DFT results

| compound | space group | theory | remark | heat of formation [eV/atom] |
|---|---|---|---|---|
| TaNb$_{12}$Sb$_3$ | Pmmm | rev-vdW-DF2 | doubtful: it includes the strain energy of another functional's geometry | -0.15 |
| ordered OsAl$_{0.5}$In$_{0.5}$O$_4$ | P-1 | MACE-MPA-0 (machine-learned potential) | - | -1.63 |